Calculated properties

compound, space group, system, functional, remark, smallest-magnitude principal value of the ⁶⁷Zn hyperfine tensor [MHz], ⁶⁷Zn HFC tensor eigenvalue of intermediate magnitude [MHz], ⁶⁷Zn HFC tensor eigenvalue of greatest magnitude [MHz]
wurtzite zinc oxide, P63mc, "complex of O-site S and O-site S, charge +1, spin 1/2, about Cs symmetry, nucleus: Zn with 3 O at 1.94 to 1.95 Å and 1 S at 2.28 Å, 2.28 Å from the atom with the most spin, mean of 2 alike", HSE06, this charge is never the stable one; the isotropic part lacks core polarization, -5.72, -6.04, -7.56